Calculated properties

With DFT (r2SCAN), we obtain for an ordinary bond between two Si atoms near the SiO₂/Si(001) boundary in model 3 (1.6 Å into the Si from interface 1, total charge 0, reaction: Si-Si + HF → Si-F + H-Si) (remark: one path at one site in one model; an end point may not be fully relaxed; only H's modes are counted; not checked against measurements) a zero-point energy correction to the forward activation energy, with hydrogen of -0.148 eV, a ZPE(TS) − ZPE(initial state), D isotope of -0.105 eV, a zero-point energy correction to the reverse barrier for hydrogen of -0.091 eV, a ZPE correction to the reverse activation energy (D) of -0.064 eV, a zero-point vibrational energy (ZPVE) correction to the energy of reaction, with H of -0.058 eV and a ZPE correction to the reaction energy (D) of -0.041 eV.